At the DD-PBE0 on HSE06 geometries level, antimony at a substitutional site next to tellurium at a substitutional site in Si (charge 0, spin 1/2, about C3v symmetry, nucleus: Te with 3 Si at 2.56 to 2.57 Å and 1 Sb at 3.25 Å, part of the defect, 2.56 Å from the atom with the most spin) (remark: the cell is far too small for this state; the isotropic part lacks core polarization) shows a ¹²⁵Te isotropic hyperfine parameter a of -1769 MHz and an anisotropic ¹²⁵Te hyperfine constant b (A∥ = a + 2b) of -40.2 MHz.